DFT results

r²SCAN predicts that La4CuO7 [C2/m] has a 5d-projected electron count per La site in the occupied bands of 1.2, a VBM-referenced center of mass of the occupied La 5d partial DOS of -2.93 eV, a 4f-projected electron count per La site in the occupied bands of 0.2, a VBM-referenced center of mass of the occupied La 4f partial DOS of -2.02 eV, a 3d-projected electron count per Cu site in the occupied bands of 9.3 and a VBM-referenced center of mass of the occupied Cu 3d partial DOS of -2.81 eV. r²SCAN predicts that In3 Ni1 Rh2 Y3 [#189] has a 5s-projected electron count per In site in the occupied bands of 1.1, a normalized first moment of the occupied In 5s projected density of states about EF of -5.93 eV, a 5p-projected electron count per In site in the occupied bands of 2.2 and a normalized first moment of the occupied In 5p projected density of states about EF of -2.60 eV. r²SCAN predicts that Mo1 N3 Y1 [#11] has a 4d-projected electron count per Y site in the occupied bands of 1.3, a VBM-referenced center of mass of the occupied Y 4d partial DOS of -3.01 eV, a 4d-projected electron count per Mo site in the occupied bands of 3.7, a VBM-referenced center of mass of the occupied Mo 4d partial DOS of -4.12 eV, a 2p-projected electron count per N site in the occupied bands of 4.0 and a VBM-referenced center of mass of the occupied N 2p partial DOS of -2.68 eV. r²SCAN gives Ga5 Pd5 Sr2 [#47] a 4d-projected electron count per Pd site in the occupied bands of 9.4, a normalized first moment of the occupied Pd 4d projected density of states about EF of -3.17 eV, a 4s-projected electron count per Ga site in the occupied bands of 1.2, a normalized first moment of the occupied Ga 4s projected density of states about EF of -6.69 eV, a 4p-projected electron count per Ga site in the occupied bands of 2.3 and a normalized first moment of the occupied Ga 4p projected density of states about EF of -3.15 eV. r2SCAN+rVV10 gives C₄H₇LiO₆ [#14] a 1s-projected electron count per H site in the occupied bands of 0.5, a VBM-referenced center of mass of the occupied H 1s partial DOS of -5.69 eV, a 2p-projected electron count per C site in the occupied bands of 2.4, a VBM-referenced center of mass of the occupied C 2p partial DOS of -4.61 eV, a 2p-projected electron count per O site in the occupied bands of 4.8 and a VBM-referenced center of mass of the occupied O 2p partial DOS of -2.76 eV. r²SCAN predicts that Al1 Cu1 Pt1 Sc1 [#216] has a 3p-projected electron count per Al site in the occupied bands of 2.6 and a normalized first moment of the occupied Al 3p projected density of states about EF of -3.44 eV. r²SCAN gives As1 Mg1 Pd5 [#123] a 4d-projected electron count per Pd site in the occupied bands of 9.3, a normalized first moment of the occupied Pd 4d projected density of states about EF of -2.68 eV, a 4s-projected electron count per As site in the occupied bands of 1.6, a normalized first moment of the occupied As 4s projected density of states about EF of -12.09 eV, a 4p-projected electron count per As site in the occupied bands of 3.4 and a normalized first moment of the occupied As 4p projected density of states about EF of -4.73 eV. r²SCAN gives LaCuAu2 [C2/c] a 5d-projected electron count per La site in the occupied bands of 2.3, a normalized first moment of the occupied La 5d projected density of states about EF of -2.81 eV, a 4f-projected electron count per La site in the occupied bands of 0.2, a normalized first moment of the occupied La 4f projected density of states about EF of -2.65 eV, a 3d-projected electron count per Cu site in the occupied bands of 9.7 and a normalized first moment of the occupied Cu 3d projected density of states about EF of -2.85 eV. r²SCAN gives Au3 La2 Rh1 Sn4 [#115] a 5d-projected electron count per La site in the occupied bands of 2.1, a normalized first moment of the occupied La 5d projected density of states about EF of -2.31 eV, a 4f-projected electron count per La site in the occupied bands of 0.2, a normalized first moment of the occupied La 4f projected density of states about EF of -1.66 eV, a 4d-projected electron count per Rh site in the occupied bands of 8.5 and a normalized first moment of the occupied Rh 4d projected density of states about EF of -2.02 eV. r2SCAN+rVV10 predicts that Ba1 S4 W1 [#14] has a 5p-projected electron count per Ba site in the occupied bands of 6.0, a VBM-referenced center of mass of the occupied Ba 5p partial DOS of -12.12 eV, a 5d-projected electron count per W site in the occupied bands of 4.6, a 3p-projected electron count per S site in the occupied bands of 4.7 and a VBM-referenced center of mass of the occupied S 3p partial DOS of -2.07 eV. r²SCAN predicts that wurtzite-stannite Cu₂ZnGeS₄ [#31] has a 3d-projected electron count per Cu site in the occupied bands of 9.8, a VBM-referenced center of mass of the occupied Cu 3d partial DOS of -1.96 eV, a 3d-projected electron count per Zn site in the occupied bands of 10, a VBM-referenced center of mass of the occupied Zn 3d partial DOS of -7.51 eV, a 4s-projected electron count per Ge site in the occupied bands of 1.2 and a VBM-referenced center of mass of the occupied Ge 4s partial DOS of -11.08 eV. r²SCAN predicts that Al3 Ga2 Zn2 [#12] has a 3d-projected electron count per Zn site in the occupied bands of 9.9, a normalized first moment of the occupied Zn 3d projected density of states about EF of -7.98 eV, a 4s-projected electron count per Ga site in the occupied bands of 1.3, a normalized first moment of the occupied Ga 4s projected density of states about EF of -5.84 eV, a 4p-projected electron count per Ga site in the occupied bands of 2.3 and a normalized first moment of the occupied Ga 4p projected density of states about EF of -4.39 eV.